Task: estimate the ωB97M-V//r2SCAN+rVV10 result for Rh(acac)3 on the hydroxylated α-Al2O3(0001) surface with 15.3 bridging OH per square nanometre (molecular adsorbate, areal density 0.73 nm⁻²) (remark: not checked against measurements).
Answer: adsorption energy (negative if bound) -1.00 eV

Q: What does rev-vdW-DF2 give for Cl adatom layer on the Si-terminated (112) face of tetragonal-phase WSi2 (surface cell area 1.24 nm²) (remark: not checked against measurements; the surface itself rearranges)?
A: The mean reaction energy per adsorbate for forming the adlayer from Cl2(g), at 6.4 nm⁻² is -2.11 eV, the mean reaction energy per adsorbate for forming the adlayer from Cl2(g), at 8.0 nm⁻² is -1.95 eV, the mean reaction energy per adsorbate for forming the adlayer from Cl2(g), at 9.6 nm⁻² is -1.83 eV and the mean reaction energy per adsorbate for forming the adlayer from Cl2(g), at 10.5 nm⁻² is -1.75 eV.

Task: estimate the DFT (r2SCAN) result for oxygen vacancy (V_O) in the vicinity of the Al2O3/Ge(001) interface (0.4 Å into the amorphous Al2O3 from interface 1, the upper (001) face of Ge against Al2O3, total charge 0, reaction: among the atoms of the O vacancy + H2, a step that breaks Ge-H, Ge-H and Al-O and forms Ge-H, Ge-H, Ge-O, O-Al, Al-O and Al-H) (remark: one path at one site in one model; a more direct path may be much lower; not checked against measurements).
Answer: ΔE‡ (forward) 1.18 eV and reverse barrier 0.74 eV

Task: estimate the DFT (PBEsol) result for Mg-substituted rutile TiO2 (8-f.u. supercell, 1 Mg_Ti, 1 oxygen vacancy) (most stable structure found, P1 symmetry, monodomain (110) film epitaxially constrained to SnO2, axes referred to ideal rutile with a ≤ b, evaluated at fixed strain and 0 K) (remark: the same calculation in r2SCAN+rVV10 missed its lab check; for one orientation of the dopants; the cell is polar, so this may be a frozen ferroelectric's response; r2SCAN+rVV10 missed a lab check of how strain shifts anatase's soft mode; undoped rutile TiO2 comes out much too soft).
Answer: out-of-plane ΔP at 1 MV/cm (softer polarity) 2.83 μC cm⁻² and stored energy density U (E = 1 MV/cm, out of plane, softer polarity) 1.41 J/cm³